Simulation summary

* lutetium aluminum carbide (LuAlC) (Cmcm, orthorhombic): r²SCAN electrical resistivity of a square nanowire 8 nm wide at 300 K (r2SCAN) 38.3 micro-ohm cm
* Rb2CaCl4 (I4/mmm): r2SCAN+rVV10 formation energy -2.52 eV atom⁻¹
* Li4PdPt3H4 (P4/mmm): r²SCAN electrical resistivity of a square nanowire 8 nm wide at 300 K (r2SCAN) 4.8 micro-ohm cm
* potassium aluminum molybdenum oxide (KAlMo2O8) (P-3m1, trigonal): at 0 K, the Pockels tensor maximum clamped Pockels coefficient r^S 0.00 pm/V, maximum clamped n³r/ε (ε along the applied field) 0.00 pm/V, constant-strain EO figure of merit n³r in the most favorable direction 0.0 pm/V
* LuSiB3O8 (P21/c, monoclinic), gap: HSE06: the Bethe-Salpeter equation (on r2SCAN's bands) BSE-calculated electron–hole binding energy of the lowest-lying spin-singlet exciton 2.075 eV, energy separation from S1 to the first bright excitonic state 481 meV, energy spacing from the lowest singlet exciton (S1) to the first nondark one 140 meV, first bright exciton's total oscillator strength 0.09 per nm³, oscillator strength of the first bright exciton along its strongest polarization direction 0.3 per nm³, E(S1) − E(T1) 242.4 meV
* ZnGa2As2PH3S (Cmc21, orthorhombic): HSE06 formation energy -0.30 eV atom⁻¹
* Li-Mn-Bi compound LiMnBi (P4/nmm, tetragonal): r2SCAN+rVV10, averaged at 300 K mean hole effective mass mh* 0.61 m_0
* YP12I3 (P-1, triclinic): r2SCAN+rVV10 m*e along the lightest axis 0.16 m_0, electron effective mass in the heaviest direction 1.31 m_0, conduction-band density of states effective mass 0.41 m_0, energy separation to the next conduction band at the CBM 0.44 eV, minimum energy separation to the next conduction band for states near the CBM 0.27 eV, splitting between the spin-up and spin-down conduction band minima 0.00 eV